{"formula": "ZnHgF4", "sg": "No. 36", "xc": "DD-r2SCANH with spin-orbit coupling", "calculated band gap E_g [eV]": 5.66}
{"formula": "BaFe4As4", "sg": "P4/mmm", "xc": "PBEsol", "maximum magnetic moment on an individual atom [μ_B]": 0.86, "saturation magnetic polarisation J_s [T]": 0.00, "Fermi-level spin polarization magnitude [%]": 0.00, "energy change from FM to the most stable non-FM ordering [meV per magnetic atom]": -7}
{"formula": "AgInS2 (silver indium disulfide)", "sg": "No. 141", "xc": "HSE06", "calculated band gap E_g [eV]": 0.00, "experiment": "AgInS2 (orthorhombic): band gap 1.98 eV (bulk value)"}
{"formula": "AlCuMn2", "sg": "No. 225", "xc": "r²SCAN", "maximum magnetic moment on an individual atom [μ_B]": 3.65, "saturation magnetic polarisation J_s [T]": 0.00, "Fermi-level spin polarization magnitude [%]": 0.00, "energy change from FM to the most stable non-FM ordering [meV per magnetic atom]": -15}